Computed values

- Si: silicon with 1 Pt and 3 H added, in charge state +1, structure 78a3d4: PBEsol energy change from the start -0.07 eV